Calculated properties

r2SCAN predicts that TeO<sub>2</sub> (tellurium(IV) oxide) (Pa-3, #205) has a density of 6.76 g/cm³ and a cohesive energy of 3.39 eV/atom. In the lab, TeO2 (P41212) shows a cohesive energy of 241.8 kcal/mol. In the lab, TeO2 (paratellurite, P41212) shows a density of 5.9 g/cm³ (single crystal, 293 K).
r2SCAN+rVV10 gives NdScTe6 (Pm) a density of 6.15 g/cm³, an energy above competing phases of 159 meV/atom and a states at Fermi level of 0.43 per eV per atom.
r2SCAN+rVV10 gives SbTeSe (C2/m, #12) a density of 5.96 g/cm³, an energy above competing phases of 48 meV/atom, a cohesive energy of 2.82 eV/atom and a states at Fermi level of 0.02 per eV per atom.
r2SCAN+rVV10 gives CsSnCl<sub>3</sub> (caesium tin chloride) (R3c, #161) a density of 3.54 g/cm³, an energy above competing phases of 12 meV/atom and a cohesive energy of 3.35 eV/atom. Experiment gives CsSnCl3 (monoclinic, P21/c) a density of 3.45 g/cm³ (single crystal, directly measured density).
r2SCAN predicts that MnGeO4 (Pmn21) has a density of 5.73 g/cm³, an energy above competing phases of 2 meV/atom and a cohesive energy of 4.99 eV/atom.
r2SCAN gives AcTaO4 (Pca21) a density of 9.13 g/cm³, an energy above competing phases of 17 meV/atom and a cohesive energy of 7.32 eV/atom.
r2SCAN+rVV10 predicts that Ga2HfS4 (P3m1) has a density of 4.78 g/cm³, an energy above competing phases of 4 meV/atom and a cohesive energy of 4.79 eV/atom.
PBEsol gives Mg<sub>2</sub>Zr<sub>3</sub>H<sub>10</sub> (R-3m, #166) a density of 4.16 g/cm³, an energy above competing phases of 22 meV/atom and a states at Fermi level of 0.13 per eV per atom.